First-principles data

## β-Si3N4(0001) functionalized with 6.0 F/nm² and 6.0 NH/nm², recoil ejection of H from the surface, kick 25° from the outward normal at a random open azimuth to the H atom, which has 1 H-N bond to the surface and lies 0.45 Å below the highest atom, 1.50 nm² cell at 0 K
PBEsol on r2SCAN geometries results
remark: not checked against measurements
unrelaxed removal energy of neutral H (all atoms fixed): 5.14 eV